Calculated properties

We ran MACE-MPA-0 (machine-learned potential) on B2 ScRu (Pm-3m) (at 8 GPa) (remark: without LO-TO splitting) and found that its ω_max(Γ) is 183 cm-1.

We ran vdW-DF on PbSn4Se5 (I4/mmm) and found that its atomic volume is 31.1 Å³/atom.

We ran DFT-PBEsol on YSc2InN4 (P2/m) ((001)-plane biaxial strain: +3.6%) and found that its theoretical VBM–CBM gap is 0.61 eV.

When TaMo (Cmmm) is calculated with PBE+SOC, the DOS within ~0.2 eV of EF is 0.724 states/eV per atom and the ⟨vF⟩ is 6.408 10⁵ m/s.